Simulation summary

rhombohedral Cs₂O (0001) with a perovskite GdGaO₃ (110) overlayer / r²SCAN+rVV10 with HSE06 band edges (remark: 4f levels left out) / Ev(film) - Ev(substrate) -3.92 eV / Ec(film) - Ec(substrate) -0.36 eV
ReSi/Si (110), with segregated C / r2SCAN meta-GGA / interfacial energy 1.37 J/m²
Sn (100)/MoO₂ (100) interface / r²SCAN+rVV10 / ideal work of separation (W_sep) 0.84 J/m² / work of adhesion (lesser of the work of separation and twice the metal surface energy) 0.84 J/m² / wetting angle 65 deg / interfacial separation 2.10 Å
Ti₅Si₃/AlN (0001) / r²SCAN with HSE06 band edges (remark: this method failed its lab check) / electron Schottky barrier 1.98 eV / hole Schottky barrier 3.63 eV
PdSn₃/Ge (001) / r2SCAN meta-GGA / interfacial energy 0.61 J/m²
film of fcc Pd (100) on orthorhombic AlInN₂ (010) [wurtzite (10-10)] / r²SCAN+rVV10 (remark: this method failed a lab check: work of separation) / separation work 2.99 J/m²
1L-PtTeSe/1L-HfS₂ / HSE06 with r²SCAN's spin-orbit shift / theoretical energy gap of the bottom layer 2.007 eV / theoretical energy gap of the top layer 1.131 eV
ZnS0.0625Te0.9375/InP0.875Sb0.125 on CdS0.5625Se0.4375(110) / HSE06 + SOC (remark: this method failed a lab check: barrier for electrons) / Ec(second layer) - Ec(first layer) -1.140 eV